B at the Si position adjacent to P at the Si position in low quartz (SiO2) (charge +1, C1 symmetry, local vibrational mode: the highest of 2, in a phonon gap) was studied in RPBE at r2SCAN's lattice (remark: its lab check passed, but had no case like this), where its mode frequency (harmonic) equals 976 cm^-1.
Within PBEsol at r2SCAN's lattice, a substitutional Te dopant adjacent to an interstitial F atom in Si (charge +1, C3v symmetry, local vibrational mode: the only one, mainly a stretch of Si-F) is found to have a vibrational wavenumber in the harmonic approximation using a cell with 64 sites and a single k point of 559 cm^-1.